Simulation summary

| Compound | Symmetry | Case | Method | Electron affinity χ [eV] |
|---|---|---|---|---|
| C12H24Br2FeN24O6 (1-10) surface | P-1 | terminated by O (out of NO2) over H (out of 3 H), H, H (out of 3 H), Br (out of BrO), O (out of BrO), 2 H (out of 3 H), 2 H (out of 3 H), H, NO (out of NO2) and C2N, from the bulk band edges | HSE | 4.0 |
| BiMgVO5 | P21/c | (010) surface, ending in O over O, from the bulk band edges | HSE | 4.3 |
| beta-TiLi3F6 (110) surface | - | terminated by 3 F (out of 4 F) over 2 F, from the bulk band edges | r²SCAN+U | 2.7 |
| Mg2OS (101) surface | Pmmn | terminated by S over MgO, from the bulk band edges | r²SCAN | 2.3 |
| Rb3V2Br9 (rubidium vanadium bromide) | P63/mmc | (0001) surface, terminated by Rb over 3 Br, from the bulk band edges | HSE | 4.6 |
| Ag3MgF6 (silver magnesium fluoride) | P21/c | (010) surface, terminated by half a layer of F over half a layer of F, Ag, F, AgMg, F, Ag, 2 F, 2 F and Ag, from the bulk band edges | HSE | 6.2 |
| AgZn2GaO4 (silver zinc gallium oxide) | I-42m | (110) surface, terminated by AgGaO2 over O, from the bulk band edges | HSE | 4.8 |
| C8H6Br2Cl2CuN4 (100) surface | P21/c | terminated by Br over Cl, from the bulk band edges | r²SCAN+rVV10 | 5.3 |
| SrMg2NiF8 | Cmmm | (010) surface, ending in F over F and SrMg2NiF4, from the bulk band edges | HSE | 2.0 |
| C6H6CuN8O4 (10-2) surface | P21/c | terminated by half a layer of H over half a layer of H and CH, from the bulk band edges | HSE | 2.8 |
| InGaAsP | R3m | (01-18) surface, ending in GaAs over InP, from the bulk band edges | r²SCAN+rVV10 | 4.6 |
| C12H8Cl2CoN4S2 (001) surface | P-1 | terminated by Cl over Cl, H and C, from the bulk band edges | HSE | 2.4 |
| Sr2Ti2As2OF2 | I4/mmm | (103) surface, ending in TiO over As, from the bulk band edges | r²SCAN | 2.8 |
| BaGa2Si2O8 | C2/c | (11-1) surface, ending in O over GaSi, 2 O and 4 O, from the bulk band edges | r²SCAN | 2.2 |
| MnLiPO4 (001) surface | Cmcm | terminated by half a layer of Mn over O, from the bulk band edges | r²SCAN+U | 1.3 |
| Cd2Si2As3P (101) surface | C2 | terminated by As over Cd2Si2AsP, from the bulk band edges | HSE | 3.8 |